Computed values

r²SCAN+rVV10 run on tetragonal FeTe (I-4m2, no. 119) (remark: the magnetic order is undecided) finished: total magnetic moment per atom = 0.00 μB/atom
r2SCAN run on Ca2CuSnGeAs (P21/m) finished: total magnetic moment per atom = 0.00 μB/atom
r2SCAN run on rhombohedral NbNi2Si (R-3m, no. 166) finished: total magnetic moment per atom = 0.32 μB/atom
r2SCAN run on monoclinic HgBaGe2O6 (P21, no. 4) finished: total magnetic moment per atom = 0.00 μB/atom
r²SCAN+rVV10 run on triclinic Ge5C2F2 (P-1, no. 2) finished: total magnetic moment per atom = 0.00 μB/atom
r²SCAN+rVV10 run on rhombohedral Sn2ZnSb2 (R-3m, no. 166) finished: total magnetic moment per atom = 0.00 μB/atom
r2SCAN run on TiMo3Sn2 (P3m1) (remark: the magnetic order is undecided) finished: total magnetic moment per atom = 0.03 μB/atom
r2SCAN run on hexagonal W5N6 (P6322, no. 182) finished: total magnetic moment per atom = 0.00 μB/atom